First-principles data

formula  symmetry  case  method  remark  specific surface energy [J/m2]
(20-21) NiAs-type NiTe surface  P6$_3$/mmc, No. 194  -  r2SCAN  -  0.4
(110) CrF$_5$OTc surface  P2/c, No. 13  -  r²SCAN+U  -  0.8
(0001) CoO$_3$Tc surface  R-3, No. 148  -  r2SCAN  -  0.8
(210) full-Heusler Co$_2$FeGa surface  -  -  r2SCAN  -  2.5
(311) Al$_2$H$_7$Li surface  C2/c, No. 15  -  r2SCAN  -  0.5
(100) CuF$_6$KNi surface  F-43m, No. 216  -  r²SCAN+U  may be polar  0.6
(102) Fe$_8$NbZr$_3$ surface  P-4m2, No. 115  -  r²SCAN+rVV10  -  2.8
(010) NbO$_5$P surface  Cc, No. 9  -  r2SCAN  -  1.3
Pb3SnTe4  P4/mmm  (001) surface  r²SCAN+rVV10  -  0.3
(01-12) F$_4$MnPd surface  R-3, No. 148  -  r²SCAN+U  -  0.7
ZrTi2Mn3  R3m  (0001) surface  r2SCAN  -  2.1
NaBaPoBr  P4/nmm  (103) surface  r2SCAN  -  0.3
(102) B$_2$Be$_3$Si surface  P4$_2$/nmc, No. 137  -  r2SCAN  -  1.4
(0001) Nb$_4$S$_6$Te$_2$Ti surface  P6$_3$/mmc, No. 194  same facet, different termination  PBEsol  -  0.9
(001) MgMn$_2$O$_2$P$_2$Sr$_2$ surface  I4/mmm, No. 139  -  r2SCAN  may be polar  1.5
Rh3CuAl4  P4/mmm  (104) surface  r2SCAN  -  1.8
Ca2NiRh5B2  P4/mbm  (100) surface  PBEsol  -  1.8
(101) At$_6$CdFr$_2$Sr surface  P2$_1$/c, No. 14  -  r²SCAN+rVV10  -  0.2
(110) AgLi$_2$O$_4$V surface  Pmn2$_1$, No. 31  -  r2SCAN  -  0.5
(100) F$_{12}$InMo$_3$ surface  P2$_1$/c, No. 14  -  r2SCAN  -  0.8
(10-17) GeSc$_2$Te surface  R-3m, No. 166  -  r2SCAN  -  0.8
TaCoAs2  Pnma  (100) surface, no spin  PBEsol  -  1.0
(20-21) Co$_3$GeMgMn surface  P6$_3$mc, No. 186  -  r²SCAN+rVV10  -  2.1
Co3B  Cmcm  (130) surface  r2SCAN  -  2.5